vanadium monoselenide in #62 by hybrid DFT (HSE06) → calculated band gap Eg 0.0 eV
Zn2Cd2S3Se in #25 by MACE-MPA-0 (machine-learned potential) → G_VRH 21.29 GPa, Hill-averaged Young's modulus 56.59 GPa, isotropic Poisson ratio (VRH) 0.329, longitudinal acoustic velocity (polycrystalline average) 4.263 km s⁻¹, shear sound speed (polycrystalline) 2.150 km s⁻¹, Debye characteristic temperature from elastic data 249.1 K
TiGeO4 in #82 by MACE-MPA-0+D3(BJ) (machine-learned potential) → atomic volume 20 Å³/atom
Rb2MnFeC6N6 in Fm-3m by DFT-LDA → net spin moment 0.3 μ_B/atom
SnHg3S4 in #215, +1% biaxial strain in the (001) plane by evGW0@PBEsol → calculated band gap Eg 0.9 eV
HgZn3STe3 in R3m, +1.5% biaxial strain in the (0001) plane, other dimensions held by PET-MAD-S 1.6 (machine-learned potential) → strain energy 4.087 meV per atom, average in-plane stress (tensile positive) 1.508 GPa
VNO5 in #129 by DD-RSH-CAM → calculated band gap Eg 4.2 eV
Mg2Sc3MnS8 in #166 by hybrid DFT (HSE06) → net spin moment 0.3 μ_B/atom
CoNi3 in I4/mmm by DFT (r2SCAN) → near-Fermi-level density of states (DOS, window half-width ≈ 0.2 eV) 0.996 states/eV per atom, spin polarisation near the Fermi level -71.66 %, max. atomic spin moment ms 1.951 Bohr magnetons; vs lab value: CoNi3 (Fm-3m): ordered moment = 1.9 μB (for Co, neutron diffraction)
C2H6N4Se2 in #14, +1% biaxial strain in the (001) plane by r2SCAN+D3(BJ) → lattice parameter a 6.312 Å, cell length b 4.763 Å, lattice constant c 11.85 Å, density 2.539 g/cm³, ⟨dNN⟩ 1.184 Å, min. C–1NN distance 1.313 Å
CoF2 in Pa-3, spins up-up-down-down by DFT (r2SCAN) → net spin moment 0.0 μ_B/atom
ZrSi2 in Cmcm, +1.5% uniaxial strain along [100] by DFT (PBEsol) (remark: doubtful: the k-mesh, or the interpolation on it, may be too coarse) → near-Fermi-level density of states (DOS, window half-width ≈ 0.2 eV) 0.244 states/eV per atom
HfTiRhAg3 in #99 by DFT-LDA → net spin moment 0.1 μ_B/atom
LaPtGaN in #129, +1.2% uniaxial strain along [100] by DFT (r2SCAN) → lattice constant c 8.926 Å, density 9.794 g/cm³, ⟨dNN⟩ 2.172 Å, min. Ga–1NN distance 1.932 Å, longest center-to-vertex distance in the Ga coordination polyhedron 1.932 Å, average strain perpendicular to the loading direction -0.437 %
LaMnIn5 in #123, -1% biaxial strain in the (100) plane by WC → near-Fermi-level density of states (DOS, window half-width ≈ 0.2 eV) 0.598 states/eV per atom, spin polarisation near the Fermi level -27.10 %, max. atomic spin moment ms 2.963 Bohr magnetons
FeCoGa in #107 by DFT (r2SCAN) (remark: doubtful) → G_VRH 67.34 GPa, Hill-averaged Young's modulus 176.0 GPa, second-order elastic constant C11 200.3 GPa, second-order elastic constant C12 126.6 GPa, second-order elastic constant C13 129.4 GPa, second-order elastic constant C33 193.9 GPa
B3 beryllium telluride, +0.8% biaxial strain in the (111) plane by DFT-LDA → calculated lowest direct bandgap 3.490 eV; vs lab value: unstrained BeTe (zinc blende, F-43m): smallest direct gap = 4.1 eV (300 K, optical reflection)
C8H4Cl2N2 in C2/c, at 1 GPa by HSE06+D3(BJ) → calculated band gap Eg 3.3 eV
Rb2OsRuF12 in #5 by SevenNet-0 (machine-learned potential) → formation energy from the elements -2.1 eV/atom
Mg2LaPt in #63 by BEEF-vdW → near-Fermi-level density of states (DOS, window half-width ≈ 0.2 eV) 0.576 states/eV per atom
La3LuRu4Sn2 in #38 by SOGGA (remark: doubtful: it includes the strain energy of another functional's geometry) → formation energy from the elements -0.3 eV/atom
HfPd in #51 by DFT (PBEsol) → near-Fermi-level density of states (DOS, window half-width ≈ 0.4 eV) 0.905 states/eV per atom
Ga2CS in #122 by TASK → effective mass of electrons 0.34 m₀
HfCoGe2 in #129 by SevenNet-0 (machine-learned potential) → G_VRH 43.83 GPa, Hill-averaged Young's modulus 117.0 GPa, second-order elastic constant C11 160.2 GPa, second-order elastic constant C12 112.1 GPa, second-order elastic constant C13 83.36 GPa, second-order elastic constant C33 179.1 GPa